DFT results

1. Pb3Si2Ge in Cm, no. 8: MACE-MPA-0 (machine-learned potential) volume 31 Å³/atom
2. Hg3MgS4 in P3m1, no. 156: DFT-PBEsol (remark: doubtful: the gap is so narrow that the bands may be crossed or inverted) computed Eg (direct) 0.071 eV
3. CdMgF4 in I41md, no. 109: r2SCAN+D4 Γ-point frequency of the computational cell's topmost phonon branch 526.1 1/cm, excess enthalpy over a mechanical mixture of P42/mnm MgF2 and P42/mnm CdF2 27.11 meV atom⁻¹
4. Bi2InTlS4 in R-3m, no. 166, (2+2) SL: DFT-HSE06 computed band gap 0.5 eV
5. AlSiCN in P3m1, no. 156, -1.2% biaxial strain parallel to (0001): GLLB-SC computed band gap 5.3 eV
6. Ta3Te in Pm-3n: r2SCAN-L formation energy from the elements 0.1 eV/atom
7. BaNiSn2 in R-3m: GAM average DOS within approximately ±0.2 eV of the Fermi level 0.453 states/eV per atom, average Fermi velocity 5.469 10⁵ m/s
8. In2AsP in Cm: GFN1-xTB (tight binding) volume 27 Å³/atom
9. PtMn2W in P4/mmm, no. 123: WC net magnetic moment μ 0.5 Bohr magnetons per atom
10. Fe3Mn5 in R32, no. 155: LAK computed band gap 0.0 eV
11. K2CaMgP2 in P-4m2: GW (G₀W₀@HSE06) computed Eg (direct) 2.643 eV
12. KMg4SbBi2 in P4/mmm, no. 123, +2.4% uniaxial strain parallel to [001]: LAK strain energy Es 1.857 meV atom⁻¹, uniaxial stress (+ tensile, − compressive) 0.784 GPa